Calculated properties

TiI₄/Si₃H₈ thermal ALD of Ti₅Si₃ (TiI₄ dosed first) on Si/Ti-terminated Ti₅Si₃(0001), doses: 10 Pa for 2 s then 100 Pa for 10 s, with 5 s purges by a mean-field microkinetic model on optB88-vdW//rev-vdW-DF2 (worse than guessing on published processes) (remark: this model missed its lab check; some by-products' volatility is assumed; self-limited growth, off the film's composition) => net areal density of Si atoms added per cycle at 300 °C 0.47 atoms/nm², net areal density of Ti atoms added per cycle at 300 °C 0.23 atoms/nm², net areal density of Si atoms added per cycle at 400 °C 6.6 atoms/nm², net areal density of Ti atoms added per cycle at 400 °C 3.3 atoms/nm²
TiSi₂ deposited by thermal ALD (TiBr₄ pulse, then SiCl₄ pulse, then H₂ pulse) on Si/Ti-terminated C54-TiSi₂(131) (axes a < b < c), doses: 10 Pa for 2 s then 100 Pa for 10 s then 100 Pa for 10 s, with 5 s purges by a mean-field microkinetic model on rev-vdW-DF2 (worse than guessing on published processes) (remark: this model missed its lab check; some by-products' volatility is assumed; by-products leave only because the model's crowding weakens their binding; self-limited growth) => net areal density of Si atoms added per cycle at 400 °C 0.31 atoms/nm², net areal density of Ti atoms added per cycle at 400 °C 0.16 atoms/nm²
thermal ALD of TiSi on Si-terminated TiSi(210) (axes b < c < a) from TiCpCl3, then Si2H6, doses: 10 Pa for 2 s then 100 Pa for 10 s, with 5 s purges by a mean-field microkinetic model on optB88-vdW//rev-vdW-DF2 (worse than guessing on published processes) (remark: this model missed its lab check; the model has no sink for the precursor's carbon, so any that stays limits growth; some by-products' volatility is assumed; no growth of TiSi, with solid SiC favoured; that may be false, as this functional puts deposition too far uphill) => net areal density of Si atoms added per cycle at 100 °C 0.00 atoms/nm², net areal density of Ti atoms added per cycle at 100 °C 0.00 atoms/nm², net areal density of Si atoms added per cycle at 200 °C 0.00 atoms/nm², net areal density of Ti atoms added per cycle at 200 °C 0.00 atoms/nm², net areal density of Si atoms added per cycle at 300 °C 0.00 atoms/nm², net areal density of Ti atoms added per cycle at 300 °C 0.00 atoms/nm²